Calculated properties

Crystal, Symmetry, System, Functional, Remark, Result
SnGeO4, Cmmm, -1.2% uniaxial strain along [010], r2SCAN, without LO-TO splitting, highest zone-center phonon 824 cm-1
NbSi, Cmmm, -, PBEsol, -, lowest optical phonon at the zone centre (negative if imaginary) -75.11 cm⁻¹
GeBiSbSe4, -, sheet, AM05, doubtful, work function 5.57 eV
CuSb4AlTe8, C2/m, -2% uniaxial strain along [010], rev-vdW-DF2, -, volume 29.4 Å³/atom